Calculated properties

InAlSb2 [#160], uniaxially strained by -0.8% along [11-20] by HSEsol -> computed E_g 0.9 eV
Cs2BiSbN2 [Cm] by HSEsol -> computed E_g 0.0 eV
KGaTe2 [#140] by HSE -> computed E_g 1.5 eV
ScSbS [#129] by r²SCAN -> computed E_g 0.0 eV
AlBAs2 [#115], uniaxially strained by +0.8% along [001] by TPSSh -> computed E_g 1.2 eV
ScHfIr2 [#225] by AM05+SOC -> computed E_g 0.0 eV
Rh2CuAl3 [#65] by HSE -> computed E_g 0.0 eV
Mo3S2SeTe3 [#8] by B3PW91 -> computed E_g 1.6 eV